Si(110), with one H on each top Si atom, etch step (*Si)SiH3 + *Si-H → *Si-*Si + SiH4(g) (SiH4 leaving, with a neighbour's H; once the site has reacted with 2 H2), 1.25 nm² cell; rev-vdW-DF2//r2SCAN+rVV10 (remark: not checked against measurements; may include the relief of strain in an etched pit); reaction energy (to the adsorbed products, before desorption): -0.21 eV
perovskite (SrTiO₃)_8 containing 1 Sr-site Ca and 1 Ti-site Hf, P1, one SQS, σij = 0, pseudocubic frame with a ≤ b ≤ c; DFT (LDA) (remark: not checked against measurements; the perovskite cell's tilts and polarity may come from its cation order); mean bond angle at the anions that join octahedra: 164.9 degrees; largest deviation of a cell angle from 90°: 0.1 degrees
SiOₓ (amorphous, x = 1.5, cell formula Si₄₄O₆₆), one HF molecule, at one cell's bottleneck, in a ring of 14 Si and 12 O atoms, centred 3.04 Å from the nearest atom of the undisturbed glass, closest contact H to O 2.68 Å; PBE0-D3(BJ) on r2SCAN+rVV10 geometries (remark: not checked against measurements; the glass is a bond-switching model; a lower path may be missing); barrier to permeation (highest point of the easiest path through the glass, relative to the free gas): -0.22 eV; barrier to diffusion (highest point of the easiest path through the glass, relative to the lowest site): 0.24 eV
reaction SiCl* + H* → HCl* + Si* on Ni-terminated δ-Ni2Si(100) (axes b < a < c) precovered with 15.3 Si per nm², in-plane cell area 1.05 nm²; harmonic transition-state theory on r2SCAN+rVV10//rev-vdW-DF2 (remark: the same calculation in rev-vdW-DF2 missed its lab check on clean surfaces' barriers; the surface itself rearranges; the barrier may be too high, as the path starts above the reactants' lowest state); log10 of the forward rate constant in s⁻¹ (200 °C, per site at unit coverages): -6.5; log10 of the forward rate constant in s⁻¹ (300 °C, per site at unit coverages): -3.0; log10 of the forward rate constant in s⁻¹ (400 °C, per site at unit coverages): -0.5
hexagonal NbN [P-6m2], vacancy-mediated migration of yttrium, Nb-site substitutional–vacancy pair, vacancy also on the Nb site; PBEsol on r2SCAN geometries (remark: not checked against measurements); solute-vacancy binding energy (positive if they attract): 0.73 eV
formation of ScI* and I* from adsorbed ScI₂ on (010)-oriented ScSi with Sc/Si surface termination (Miller indices for c < a < b); optB88-vdW//rev-vdW-DF2 (remark: the same calculation in rev-vdW-DF2 missed its lab check); activation barrier from the adsorbed reactant: 0.92 eV
LaCl₃ (10-10), reaction La* + Cl* + CH3OH(g) → La(OCH3)* + HCl(g) at a top La atom (originally bonded to 8 Cl), surface area of 1.96 nm² per cell; ωB97M-V//r2SCAN+rVV10 (remark: not checked against measurements); reaction energy of the ligand's uptake: 0.51 eV
GaAs, tin at the gallium position adjacent to a gallium monovacancy (Sn_Ga–V_Ga), net spin moment: 2 μB for charge 0, 1 μB for charge -1; DFT-HSE06 (remark: such values missed their lab check); relaxation energy (charge 0, from the geometry of charge -1): 0.13 eV; Huang Rhys factor (charge 0, from the geometry of charge -1): 12; effective phonon energy (charge 0, along the 0/-1 configuration coordinate): 9 meV; relaxation energy (charge -1, from the geometry of charge 0): 0.14 eV; Huang Rhys factor (charge -1, from the geometry of charge 0): 11; effective phonon energy (charge -1, along the 0/-1 configuration coordinate): 12 meV
amorphous indium-gallium oxide (2:1 In:Ga), In atom (with a share of the trapped electrons; neighbours O at 2.05, 2.20, 2.28 and 2.52 Å; nearest metal In at 2.97 Å; 1.61 Å from the defect) at an O vacancy with one H 4.1 Å away (charge -1; as H on metal; the missing O was bonded to 1 In and 2 Ga; the metals nearest to the vacant site are In at 1.6 Å, In at 1.6 Å, In at 2.9 Å, In at 3.2 Å and Ga at 3.5 Å); LAK ΔSCF on r2SCAN geometries (remark: not checked against measurements; a learned potential made the glass; metals trap two of the electrons, and in HSE06 such forms are almost never as stable as charge +1; without the cell's charged background, about 0.2 eV higher per unit of positive charge); core-level In 3d binding-energy shift (relative to its element's mean in the defect-free film): -0.24 eV
monoclinic Ga₂O₃, lithium at the gallium position adjacent to sulfur at the oxygen position (Li_Ga–S_O), most favourable atomic arrangement for each defect charge; DFT-r2SCAN (remark: not checked against measurements); relaxation volume (charge +2, Fermi level at the valence band top): 12.0 Å³; relaxation volume (charge +2, Fermi level at the conduction band bottom): 26.4 Å³; slope of the formation energy with tensile biaxial strain in the (001) plane (charge +2, Fermi level at the valence band top): -19 meV/%; slope of the formation energy with tensile strain under uniaxial stress along [100] (charge +2, Fermi level at the valence band top): 83 meV/%
hexagonal BN, beryllium at the boron position (Be_B), net spin moment: 1 μB for charge 0, 0 μB for charge -1; HISS (remark: such barriers missed their lab check, and real ones can be far lower); Marcus capture barrier (hole capture at charge -1): 0.12 eV
non-crystalline In–Ga–Zn oxide with [In]:[Ga]:[Zn] = 2:3:1, Zn atom (bonded to 4 O; 2.65 Å from the defect) at interstitial H (charge -1; as a hydroxyl; nearest metals Zn at 2.3 Å, Zn at 2.4 Å, Ga at 2.5 Å, Ga at 2.6 Å and Zn at 2.7 Å); LAK on r2SCAN geometries (remark: such values missed their lab check; a learned potential made the glass; metals trap two of the electrons, and in HSE06 such forms are almost never as stable as charge +1); quadrupole coupling C_Q of ⁶⁷Zn: -11.8 MHz
amorphous indium-gallium oxide (1:2 In:Ga), O atom (bonded to 2 In and 1 Ga at 1.87 to 2.11 Å), defect-free, melt-quenched sample 8; HSE06 on r2SCAN geometries (remark: such values missed their lab check; a learned potential made the glass); quadrupole coupling C_Q of ¹⁷O: 5.69 MHz
fluorinated monoclinic HfO2(001), with 7.6 bridging F per nm², Cl atom (bonded to Hf of the surface) of reacted HCl (split into Cl (on Hf) and H (on O)), coverage 0.95 per nm²; r2SCAN ΔSCF on r2SCAN+rVV10 geometries (remark: its lab check passed, but had no case like this; one of several forms of this termination; the surface is metastable, as it has a lower form; other products may be lower); core-level Cl 2p3/2 binding energy (from the vacuum level of the adsorbate-free surface, calibrated to one measured line): 203.67 eV
a-Hf₀.₅Zr₀.₅O₂/a-SiO₂ stack, O atom (bonded to 2 Zr at 2.04 to 2.12 Å and 1 Hf at 2.21 Å; 3.5 Å from the defect's centre; 1.3 Å into the amorphous Hf0.5Zr0.5O2 from the interface) at an O vacancy (charge +2; 2.7 Å into the amorphous Hf0.5Zr0.5O2 from the interface) in a stack; r2SCAN ΔSCF on HSE06 geometries (remark: atoms' shifts narrowly missed their lab check; one small model of the interface; includes a wider rearrangement of the stack; atoms move off their sites); core-level O 1s binding-energy shift (relative to the mean line inside the amorphous Hf0.5Zr0.5O2 without the defect): 0.80 eV
one Re atom on free-standing monolayer 1H-MoS2 with Re in place of one Mo; r2SCAN+rVV10 (remark: this method missed its lab check; a lower state that displaces an atom of the sheet isn't counted); binding energy (at its deepest site, against the free atom, positive if bound): 4.09 eV; energy relative to bulk Re (at its deepest site): 3.87 eV; energy relative to an adatom on the pristine sheet (at its deepest site): -2.40 eV